Computed values

When a film of Au(001) on B-type pentoxide-structured Ta<sub>2</sub>O<sub>5</sub>(110) is calculated with r2SCAN+rVV10 with HSE06 band edges, the Schottky barrier to the conduction band is 2.62 eV. As measured, Au on Ta2O5 has a Schottky barrier for electrons of 1.6 eV (film, 298 K, gas-anodized oxide, Schottky emission).
We ran r2SCAN with HSE06 band edges on the ZrRu/Ge(110) interface (remark: this method failed its lab check) and found that its Schottky barrier to the conduction band is 0.58 eV and its Schottky barrier to the valence band is 0.07 eV.
When the single-layer PdSe<sub>2</sub>/PdTe<sub>2</sub> interface is calculated with r2SCAN+rVV10 with HSE06 band edges (remark: this method failed a lab check: a barrier's change between two contacts, against spectra), the Schottky barrier to the conduction band is 1.001 eV and the Schottky barrier to the valence band is 1.244 eV.
We ran r2SCAN+rVV10 with HSE06 band edges on a trigonal PtSe<sub>2</sub>(0001)/monoclinic PbTi<sub>3</sub>O<sub>7</sub>(001) stack (remark: this method failed a lab check: a barrier's change between two metals on one substrate) and found that its Schottky barrier to the conduction band is 1.75 eV and its Schottky barrier to the valence band is 1.54 eV.
When the ScIn<sub>3</sub>/Ga<sub>2</sub>AsSb(001) interface is calculated with r2SCAN with HSE06 band edges (remark: this method failed its lab check), the Schottky barrier to the conduction band is -0.18 eV and the Schottky barrier to the valence band is 0.59 eV.
When a-Si<sub>0.8</sub>Al<sub>0.2</sub>O<sub>1.9</sub> deposited on single-layer WSe<sub>2</sub> is calculated with r2SCAN with hybrid band edges (remark: a learned potential made the glass; this method failed its lab check), the conduction band offset ΔE<sub>c</sub> (positive if lower in WSe<sub>2</sub>) is 1.92 eV and the valence band offset ΔE<sub>v</sub> (positive if lower in Si<sub>0.8</sub>Al<sub>0.2</sub>O<sub>1.9</sub>) is 5.294 eV.
We ran r2SCAN+rVV10 with HSE06 band edges on an orthorhombic YGe<sub>3</sub>(010)/tetragonal CaHI(001) stack (remark: this method failed a lab check: a barrier's change between two metals on one substrate) and found that its Schottky barrier to the conduction band is 0.09 eV and its Schottky barrier to the valence band is 3.83 eV.
When the Zr<sub>3</sub>Cu<sub>4</sub>Si<sub>2</sub>/AlGaN<sub>2</sub>(000-1) interface is calculated with r2SCAN with HSE06 band edges (remark: this method failed its lab check), the Schottky barrier to the conduction band is 2.74 eV and the Schottky barrier to the valence band is 1.45 eV.
When the NiSb/3C-SiC(001) interface is calculated with r2SCAN with HSE06 band edges (remark: this method failed its lab check), the Schottky barrier to the conduction band is 0.68 eV and the Schottky barrier to the valence band is 1.55 eV.
We ran r2SCAN+rVV10 with HSE06 band edges on monolayer antimonene on W(100) (remark: the sheet didn't stay whole; this method failed a lab check: a barrier's change between two contacts, against spectra) and found that its Schottky barrier to the conduction band is 1.14 eV and its Schottky barrier to the valence band is 0.33 eV.
We ran r2SCAN with HSE06 band edges on the LaTe/Cd<sub>2</sub>SeTe(001) interface (remark: this method failed its lab check) and found that its Schottky barrier to the conduction band is -0.33 eV and its Schottky barrier to the valence band is 1.42 eV.
When a bcc W(100)/rhombohedral Ba<sub>3</sub>Nb<sub>2</sub>O<sub>8</sub>(01-12) stack is calculated with r2SCAN+rVV10 with HSE06 band edges (remark: this method failed a lab check: a barrier's change between two metals on one substrate), the Schottky barrier to the conduction band is 1.93 eV and the Schottky barrier to the valence band is 4.26 eV.
We ran r2SCAN with HSE06 band edges on the Mg<sub>3</sub>La/ZnO(10-10) interface (remark: this method failed its lab check) and found that its Schottky barrier to the conduction band is -0.35 eV and its Schottky barrier to the valence band is 2.85 eV.
When the ScPd/AlN(000-1) interface is calculated with r2SCAN with HSE06 band edges (remark: this method failed its lab check), the Schottky barrier to the conduction band is 2.19 eV and the Schottky barrier to the valence band is 3.42 eV.
When a film of Ta(110) on fluorite-structured CaF<sub>2</sub>(111) is calculated with r2SCAN+rVV10 with HSE06 band edges, the Schottky barrier to the conduction band is 3.18 eV.
When Zr3Au on CdZnTe2(001) is calculated with r2SCAN with HSE06 band edges (remark: this method failed its lab check), the Schottky barrier to the conduction band is 0.43 eV and the Schottky barrier to the valence band is 1.05 eV.